Computed values

Calculations on a surface Co atom (bonded to H and 9 Co, and to N of the adsorbate; 0.2 Å above the adsorbate-free surface's top heavy atom) beside the adsorbed product of the step NH3 → NH2* + H* (NH3 dissociates at a bond to H) on bare Co(0001) (coverage 1.19 per nm²) with RPBE ΔSCF on r2SCAN+rVV10 geometries (remark: its calibration, in a metal, may not carry over; the product may have lower forms; about the mean of a spin-split line) yield a core-level Co 2p3/2 binding energy (from the Fermi level, calibrated to one measured line) of 778.22 eV.